With DFT (PBEsol), we obtain for CoCu (C2/m) an a-axis length of 8.180 Å, a b-axis length of 2.458 Å, a c-axis lattice parameter of 4.377 Å, a D_calc of 9.365 g cm⁻³, a mean nearest-neighbour distance of 2.409 Å and a lattice angle β of the conventional cell of 99.26 deg.

With DFT (PBE), we obtain for PtPdGeSi (Pmc21) a B_0 of 142 GPa.

With DFT (PBE), we obtain for a (100) film of Y3Ag2 (about 8 Å thick, with Au for the outermost Ag) a mean nearest-neighbour distance of 2.977 Å, a vertical distance between the top and bottom atoms of 6.432 Å and a nearest-neighbor distance between a substituted site and the rest of the film of 2.973 Å.

Calculations on the (001) surface of SrPtSi (P213) (6.5 Å film) with DFT (PBE) yield a calculated band gap of 0.0 eV.

With HSE06+D4, we obtain for the In2CS(11-20) surface (P3m1) (7.6 Å slab) an EA of 4.1 eV.

Calculations on Ga2CS (R3m) with DFT (PBEsol) yield a volume per atom of 16 Å^3/atom.

Calculations on ordered Mg0.5Cd0.5S0.5Se0.5 (P3m1) with DFT (PBEsol) yield an a-axis length of 4.170 Å and a c-axis lattice parameter of 6.733 Å.

Calculations on the (0001) surface of hcp Rh (P63/mmc) (15.2 Å film) with rSCAN (remark: doubtful: it includes the strain energy of another functional's geometry) yield a specific surface energy of 2.1 J m⁻².

Calculations on the fcc Al(001) surface (4.0 Å slab) with DFT (LDA) yield a specific surface energy of 1.2 J m⁻². When Al (Fm-3m) is measured, the mean surface energy is 1.14 J/m² (in ultra high vacuum or helium).

With DFT (LDA), we obtain for the diamond-cubic Ge(111) surface (Fd-3m) (slab thickness 13.1 Å, H-passivated) an ionization potential (IP) of 4.0 eV.

Calculations on a neutral vacancy on the Sb sublattice (V_Sb) in GaSb-I (32-atom supercell) with PBEsol+D3(BJ) yield a calculated E_LUMO − E_HOMO of 0.000 eV.

Calculations on neutral Mn on the Pd site (Mn_Pd) in MnPd2Li (Fm-3m) (32-atom host supercell, chemical potentials taken from the elemental phases) with DFT (r2SCAN) (remark: doubtful: it includes the strain energy of another functional's geometry) yield a formation energy E_f of 1.6 eV.